Calculated properties

We ran r²SCAN+rVV10 on Bi2OS2 in No. 12 (remark: doubtful: it includes the strain energy of another functional's geometry) and found that its formation energy from the elements is -0.78 eV/atom.
We ran SevenNet-l3i5 (machine-learned potential) on Ba3Zn2P4 in No. 12 and found that its formation energy from the elements is -0.87 eV/atom.
We ran PET-OMAD-S (machine-learned potential) on AuAgGe4P4 in No. 13 and found that its formation energy from the elements is 0.13 eV/atom.
When NbVSb4 in No. 8 is calculated with HSE06 hybrid DFT (remark: doubtful: it includes the strain energy of another functional's geometry), the formation energy from the elements is -0.27 eV/atom.
When SrScCuTe3 in P21/m is calculated with DFT-LDA (remark: doubtful: it includes the strain energy of another functional's geometry), the formation energy from the elements is -1.11 eV/atom.
We ran PET-OMat-S (machine-learned potential) on Ta2Mn3Si in No. 194 and found that its formation energy from the elements is -0.46 eV/atom.
When an ultrathin sheet of RhGaSe3 in No. 11 (layer count 1) is calculated with rVV10, the formation energy from the elements is -0.35 eV/atom.
We ran TM on an ultrathin sheet of ZrTaSnSe6 in No. 8 (layer count 1) (remark: doubtful: it includes the strain energy of another functional's geometry) and found that its formation energy from the elements is -0.81 eV/atom.
We ran DFT (PBEsol) on Nd2Bi3SbO8I2 in No. 107 and found that its formation energy from the elements is -2.00 eV/atom.
We ran DFT (PBEsol) on Y2FeNiGe4 in Amm2 and found that its formation energy from the elements is -0.68 eV/atom.
We ran PET-MAD-S 1.6 (machine-learned potential) on CsRbCu2F6 in I422 and found that its formation energy from the elements is -2.32 eV/atom.
When Pt3Pd2Zn4 in No. 164 is calculated with OFR2 (remark: doubtful: it includes the strain energy of another functional's geometry), the formation energy from the elements is -0.49 eV/atom.
When SiSbSe3 in No. 148 is calculated with r²SCAN+D3(BJ), the formation energy from the elements is -0.38 eV/atom.
We ran HSE06 hybrid DFT on U2Ir2Sn in P4/mbm (remark: doubtful: it includes the strain energy of another functional's geometry) and found that its formation energy from the elements is -0.87 eV/atom.
We ran DFT (PBEsol) on DyNbO4 in C2/c and found that its formation energy from the elements is -3.17 eV/atom.
We ran r2SCAN meta-GGA on RbCdInIBr5 in P1 and found that its formation energy from the elements is -1.33 eV/atom.
We ran r2SCAN meta-GGA on Ni2BiSbP2 in No. 4 and found that its formation energy from the elements is -0.16 eV/atom.
We ran vdW-DF2 on ScNbO4 in C2/c (remark: doubtful: it includes the strain energy of another functional's geometry) and found that its formation energy from the elements is -3.34 eV/atom.
When ordered Cu2GeTe2.5Se0.5 in No. 1 is calculated with r2SCAN meta-GGA, the formation energy from the elements is -0.14 eV/atom.
When BaZn2Bi2 in No. 139 is calculated with r2SCAN meta-GGA, the formation energy from the elements is -0.45 eV/atom.
When Sc3RhNi2Ge3 in No. 38 is calculated with DFT (PBEsol), the formation energy from the elements is -0.90 eV/atom.
We ran MS0 on Fe3Co3Ni4 in P3m1 (remark: doubtful: it includes the strain energy of another functional's geometry) and found that its formation energy from the elements is 0.00 eV/atom.
We ran MACE-MPA-0 (machine-learned potential) on TiNi4 in No. 87 and found that its formation energy from the elements is -0.31 eV/atom.
When BTO in No. 20 is calculated with AM05 (remark: doubtful: it includes the strain energy of another functional's geometry), the formation energy from the elements is -3.10 eV/atom. When BaTiO3 (P4mm) is measured, the formation enthalpy is -1659.8 kJ/mol (298 K).